DFT results

## BaAgTeF (P4/nmm), Te vacancy
r2SCAN+rVV10 with HSE06 band edges results
unpaired electron number in the q = +2 state: 0.00
unpaired electron number in the q = +1 state: 1
unpaired electron number in the q = 0 state: 0.00
unpaired electron number in the q = -1 state: 1
unpaired electron number in the q = -2 state: 2

## ScSbAs (As content 26.7%) (Fm-3m), random alloy
r2SCAN+rVV10 results
V/N: 23.8 A^3/atom

## SnSO$_{4}$ (P-1), (001) surface, O-terminated, with Sn beneath, from the bulk band edges
r2SCAN+rVV10 results
EA: 2.05 eV

## hexagonal La$_{2}$O$_{3}$ (P-3m1), nearest-neighbor N$_{O}$–V$_{La}$ pair
HSE06 results
remark: the host may rearrange around N_O–v_La(0); the host may rearrange around v_La(0)
binding energy (neutral defects, isolated defects minus complex): 4.02 eV